{"compound": "Pt3NiGe2Si2", "space_group": "Pm", "method": "revTPSS", "calculated electronic band gap [eV]": 0.0}
{"compound": "Hf3Al3C5", "space_group": "P6_3/mmc", "method": "rev-vdW-DF2", "calculated electronic band gap [eV]": 0.0}
{"compound": "SnPtS4", "space_group": "C2/m", "system": "3 GPa", "method": "DFT-HSE06", "calculated electronic band gap [eV]": 0.0}
{"compound": "SnBiGaTe4", "space_group": "R3m", "system": "on the lattice of SnBiSbTe4", "method": "DFT-PBEsol", "calculated electronic band gap [eV]": 0.0}